Computed values

With r2SCAN+rVV10 on rescaled r2SCAN geometries, we obtain for F at an interstitial site (F$_\text{i}$) in tantalum diboride (TaB$_{2}$) in #191 (1 bar F$_{2}$ atmosphere, in the absence of compound formation) (remark: not checked against measurements; the real crystal is probably full of vacancies, unlike this ideal one) a log10 of the equilibrium concentration of dissolved F in atoms per host atom at 100 °C of -48.1, a log10 of the equilibrium concentration of dissolved F in atoms per host atom at 400 °C of -28.7 and a log10 of the equilibrium concentration of dissolved F in atoms per host atom at 800 °C of -19.6.

With r²SCAN, we obtain for F at an interstitial site (F$_\text{i}$) in Ta$_{4}$N$_{5}$ in #87 (1 bar F$_{2}$ atmosphere, in the absence of compound formation) (remark: not checked against measurements) a log10 of the equilibrium concentration of dissolved F in atoms per host atom at 100 °C of -4.7, a log10 of the equilibrium concentration of dissolved F in atoms per host atom at 400 °C of -4.6 and a log10 of the equilibrium concentration of dissolved F in atoms per host atom at 800 °C of -4.5.